DFT-r2SCAN gives the Frank partial of vacancy type in Si [Fd-3m] (Burgers vector 1/3⟨111⟩, line along ⟨110⟩, fault plane (111), core structure: 5/7 ring, with every atom fourfold, dipole array with cores 16 Å apart) (remark: not checked against measurements) a smallest Si-Si bond distance in the core region of 2.26 Å and a maximum Si–Si bond length at the dislocation core of 2.56 Å.